With PBEsol, we obtain for ordered Cd0.5Hg0.5S (space group C2, No. 5) (+1.2% biaxial strain in the (010) plane) an energy relative to the unstrained structure of 1.515 meV atom⁻¹ and an average in-plane normal stress (+ tensile, − compressive) of 0.920 GPa.
With r2SCAN+D3(BJ), we obtain for Sb2SnSe5 (space group P1, No. 1) (-1.6% biaxial strain in the (001) plane) an energy relative to the unstrained structure of 1.085 meV atom⁻¹ and an average in-plane normal stress (+ tensile, − compressive) of -0.337 GPa.
Calculations on rhombohedral BaTiO3 (-0.8% biaxial strain in the (11-20) plane) with rigid-ion Morse (force field) (remark: doubtful) yield an energy relative to the unstrained structure of 1.824 meV atom⁻¹ and an average in-plane normal stress (+ tensile, − compressive) of -2.861 GPa.
With r2SCAN+D3(BJ), we obtain for the copper zinc tin selenide Cu2ZnSnSe4 (space group I-42m, No. 121) (-2% biaxial strain in the (110) plane) an energy relative to the unstrained structure of 6.777 meV atom⁻¹ and an average in-plane normal stress (+ tensile, − compressive) of -2.418 GPa.
With PET-OMat-S (machine-learned potential), we obtain for tetragonal BaO2 (space group I4/mmm, No. 139) (-4.5% biaxial strain in the (110) plane, other dimensions held) an energy relative to the unstrained structure of 41.53 meV atom⁻¹ and an average in-plane normal stress (+ tensile, − compressive) of -10.09 GPa.
With SevenNet-l3i5 (machine-learned potential), we obtain for the iron silicide Fe2Si (space group P-3m1, No. 164) (+0.5% biaxial strain in the (0001) plane) an energy relative to the unstrained structure of 0.797 meV atom⁻¹ and an average in-plane normal stress (+ tensile, − compressive) of 2.372 GPa.
Calculations on Pt2Cu5Ni (space group I4/mmm) (+1% biaxial strain in the (100) plane) with HSEsol yield an energy relative to the unstrained structure of 2.259 meV atom⁻¹ and an average in-plane normal stress (+ tensile, − compressive) of 2.946 GPa.
Calculations on the magnesium indium aluminum oxide MgInAlO4 (space group R3m, No. 160) (+2% uniaxial strain along [0001]) with PBEsol yield an energy relative to the unstrained structure of 2.617 meV atom⁻¹ and an applied uniaxial stress (σ > 0 for tension) of 3.927 GPa.
Calculations on the indium gallium aluminum phosphide InGa2AlP4 (space group P-42m, No. 111) (-0.5% biaxial strain in the (001) plane) with PBEsol yield an energy relative to the unstrained structure of 0.478 meV atom⁻¹ and an average in-plane normal stress (+ tensile, − compressive) of -0.615 GPa.
With EAM (force field), we obtain for CoNiCuAl3 (space group P3m1) (-0.8% biaxial strain in the (11-20) plane) an energy relative to the unstrained structure of 0.978 meV atom⁻¹ and an average in-plane normal stress (+ tensile, − compressive) of -1.517 GPa.
With r2SCAN, we obtain for Ga2SeTe2 (space group Imm2) (+1% biaxial strain in the (001) plane) an energy relative to the unstrained structure of 1.232 meV atom⁻¹ and an average in-plane normal stress (+ tensile, − compressive) of 0.641 GPa.
Calculations on Cd2OTe (space group I-42d, No. 122) (+3% biaxial strain in the (001) plane) with PET-OMat-S (machine-learned potential) yield an energy relative to the unstrained structure of 3.588 meV atom⁻¹ and an average in-plane normal stress (+ tensile, − compressive) of 0.813 GPa.